First-principles data

[GFN1-xTB (tight binding)] Al₅As₂P₃ in R3m, No. 160: atomic volume = 21 Å³ per atom
[r2SCAN-L] CaCd₂In in Fm3̄m, No. 225: electronic DOS in a window of about ±0.2 eV centered on the Fermi energy = 0.374 states/eV per atom
[rVV10] AlPS₃ in C2/m, No. 12: atomic volume = 23 Å³ per atom
[r2SCAN] Cd3Ag in Cmmm: cell parameter a = 6.064 Å, cell parameter along the b axis = 8.361 Å, unit-cell parameter c = 3.151 Å, calculated density = 9.253 g/cc, avg. NN distance r_NN = 3.025 Å